amorphous InGaZnO4 with a low mass density of 5.24 g cm⁻³, Zn atom (bonded to 5 O; to 4 O without the defect; 3.97 Å from the defect) at an O vacancy holding one H (charge -1; as H on metal; the missing O was bonded to 1 In, 2 Ga and 1 Zn; nearest metals Zn at 1.6 Å, In at 2.0 Å, Ga at 2.3 Å, In at 3.2 Å and Ga at 3.4 Å)
functional: r2SCAN
remark: not checked against measurements; a learned potential made the glass; it may ionize in a larger cell; metals trap two of the electrons, and in HSE06 such forms are almost never as stable as charge +1; without the cell's charged background, about 0.2 eV higher per unit of positive charge; with the core hole its sign may differ
initial-state chemical shift of the Zn 1s binding energy from its mean in the defect-free film: -0.35 eV
ΔE_B(Zn 1s, initial state) with respect to the same site in the defect-free cell: -0.28 eV